Computed values

HSEsol predicts that a neutral S antisite on the Pb site in galena (PbS) (32-atom cell) (remark: doubtful) has a calculated largest spacing between adjacent energy levels near the Fermi level of 0.353 eV. As measured, undoped PbS (cubic, Fm-3m) has a band gap of 0.41 eV (298 K).
GGA-PBE gives MgC2 (I4/mmm) a calculated band-gap energy of 1.75 eV.
GGA-PBEsol gives the (10-10) facet of K2O7Pb2Si2 (P-3, #147) (5.0 Å film) a calculated band-gap energy of 3.21 eV.
SevenNet-0+D3(BJ) (machine-learned potential) predicts that a neutral Te antisite on the S site in SSb2SeTe (R3m, #160) (35-atom cell, from the pure elements) has an energy of formation of 0.39 eV.